Computed values

Compound  System  Method  Remark  Result
SiH2Cl2 adsorbed at the bare (100) facet of MgO  adsorbed without dissociation, 0.71/nm²  rev-vdW-DF2//r²SCAN+rVV10  not checked against measurements; a bond of the surface opens  adsorption energy (negative if bound) -1.18 eV
amorphous InGaZnO4  In atom (bonded to 6 O at 2.09 to 2.38 Å), defect-free, quenched sample 2  HSE06 on r²SCAN geometries  such values missed their lab check, which had only other elements; a learned potential made the glass  quadrupole coupling C_Q of ¹¹⁵In 203 MHz